Calculated properties

Formula	Symmetry	Method	Volume [Å³/atom]
Ba2 O6 Sn1 Ti1	Fm-3m, no. 225	r2SCAN	13